First-principles data

Pd₄NiAlP (P4/mmm, tetragonal), Cu at the Pd position, site fraction 1/16 by BEEF-vdW → density of states within about 0.4 eV of the Fermi level 0.289 states/eV per atom
Sr2Pt3Zn6 (P-62m) by PET-OMat-S (machine-learned potential) → lowest optical phonon at the zone centre (negative if imaginary) 54.13 cm⁻¹
SrNbNO₂ (P4mm, tetragonal), Ba at the Sr position, site fraction 1/8 by BEEF-vdW → substitution energy 0.1 eV
Zr₂Sb (I4/mmm, tetragonal) by DFT (PBEsol) → density of states within about 0.2 eV of the Fermi level 0.718 states/eV per atom
CeCoGeH, (100)-oriented film, approximately 10 Å thick, with Y on the outermost Ce sites by DFT (PBEsol) → height between the outermost atoms 8.252 Å, distance from a replaced site to the nearest atom of the rest of the film 2.228 Å
Pb₄SnS₅ (I4/m, tetragonal), (110) facet, 19.7 Å thick film by HISS → ionization potential 4.4 eV
NaAlSe₂ (I4̄2d, tetragonal) by hybrid DFT (HSE06) → calculated band gap 3.7 eV
Ca₄PS₂Cl (I4/mmm, tetragonal) by OFR2 (remark: doubtful: it includes the strain energy of another functional's geometry) → energy of formation -2.0 eV per atom
Ta₄MnNb₅Ni₂ (C2/m, monoclinic) by DFT (r2SCAN) → density of states within about 0.4 eV of the Fermi level 0.997 states/eV per atom, energy of mixing from Ta2Nb3Ni and Ta2Mn3Ni in the R-3m structure 23.06 meV/atom
ScZr2Al (P4/mmm) by DFT (PBEsol) → bulk modulus 93 GPa
Sc3HfPd4 (R-3m) by DFT (PBEsol) → bulk modulus 128 GPa
TaW₄N₅ (Cm, monoclinic), neutral O in an interstitial position, 30-atom supercell, elemental reference states by DFT-LDA (remark: doubtful: it includes the strain energy of another functional's geometry) → defect formation energy 2.5 eV
CsLaSTe (R3m, rhombohedral), (112̄0) facet, 6.7 Å thick film by HISS → ionization potential 4.5 eV
Zr₂Ni₂In (Cmmm, orthorhombic) by r2SCAN+rVV10 → volume 17 Å³ per atom
Si2CGe (Cmm2), As substituting for Ge (site 2 of 2), 12.5% As by DFT (r2SCAN) → lattice constant a 7.022 Å, lattice constant b 14.04 Å, lattice constant c 4.868 Å, mean distance from the doped site to its 4 nearest neighbours 2.352 Å, change in volume per atom -0.294 %
Sc3In2Te6 (C2/m), Bi substituting for In, 1 in 6 by r2SCAN+SOC (remark: doubtful: it includes the strain energy of another functional's geometry) → substitution energy 0.9 eV
CdHg3ZnSe5 (Imm2), Bi substituting for Se (site 4 of 5), 1 in 15 by AM05 (remark: doubtful: it includes the strain energy of another functional's geometry) → substitution energy 2.0 eV
Cs2CaCd2S4 (C2/m) by DFT (r2SCAN) → hole mass (harmonic mean over directions) 0.940 m_e
orthorhombic CaGeO₃ perovskite, Sn at the Ge position, site fraction 1/8 by r2SCAN+D3(BJ) → substitution energy 0.2 eV
CaMgAu₂ (P4/mmm, tetragonal) by rVV10 → density of states within about 0.2 eV of the Fermi level 0.428 states/eV per atom, mean Fermi velocity 7.572 10⁵ m/s
ZrPd₂Zn₂, (100)-oriented film, thickness t ≈ 11 Å (ordered-cell indices), Au substitution at the outermost Pd sites by DFT (PBEsol) → mean distance to the nearest neighbour 2.629 Å, height between the outermost atoms 9.844 Å, distance from a replaced site to the nearest atom of the rest of the film 2.677 Å
PdAgO2 (C2/m), neutral Pd vacancy (4-fold site), 24-atom cell, from the pure elements by optB88-vdW (remark: doubtful: it includes the strain energy of another functional's geometry) → defect formation energy 2.0 eV
Ta4WMo, (110) film, about 9 Å thick, with Ti for the outermost W by DFT (PBEsol) → work function 4.7 eV
MgCr₅Te₈ (F4̄3m, cubic) by DFT (PBEsol) → density of states within about 0.4 eV of the Fermi level 0.278 states/eV per atom, spin polarisation near the Fermi level 89.15 %, largest spin moment on one atom 3.553 μB